Computed values

RPBE predicts that a Si dangling bond (backed by three Si) near the interface of Al2O3 on Si(001) (0.5 Å into the Si from interface 2, the lower (001) face of Si against Al2O3, total charge 0, reaction: Si• + NH3 → Si-NH2 + H) (remark: one path at one site in one model; the bonds that change differ from those named; the end is hardly a minimum; the products have a lower arrangement; not checked against measurements) has a final-state energy relative to the isolated neutral dangling bond and gas-phase NH3 of 1.26 eV.